Calculated properties

Compound  Space group  Case  Method  Wavenumber of the lowest-lying optical phonon at the Brillouin zone centre (negative if imaginary) [cm^-1]
BaIn2O2  I41/amd  on the lattice of BaAu2O2  MACE-MPA-0 (machine-learned potential)  -193.7